Crystal & System & Functional & Remark & Mean static electronic polarisability [Å³] \\
\hline
gaseous HfCl3(NH2) & name: amidotrichlorohafnium & ωB97M-V without VV10//ωB97X-D3(BJ) & not checked against measurements & 13.3 \\
gaseous OF2 & name: oxygen difluoride & ωB97M-V without VV10//ωB97X-D3(BJ) & not checked against measurements & 2.10 \\
gaseous AlCl(OH) & name: chloro(hydroxo)aluminium & ωB97M-V without VV10//ωB97X-D3(BJ) & not checked against measurements & 7.81 \\
gaseous SnH2Br & name: bromodihydridotin & ωB97M-V without VV10//ωB97X-D3(BJ) & not checked against measurements & 9.93 \\
gaseous RhF2(NH2) & name: amidodifluororhodium & ωB97M-V without VV10//ωB97X-D3(BJ) & not checked against measurements; a ground state's spin is unsure & 7.00 \\
gaseous ZnEtPh & name: ethyl(phenyl)zinc & ωB97M-V without VV10//ωB97X-D3(BJ) & not checked against measurements & 18.2 \\
gaseous GaH2(NMe3) & name: dihydrido(trimethylamine)gallium & ωB97M-V without VV10//ωB97X-D3(BJ) & not checked against measurements & 13.6 \\
gaseous GeFBr & name: bromofluorogermylene & ωB97M-V without VV10//ωB97X-D3(BJ) & not checked against measurements & 7.97 \\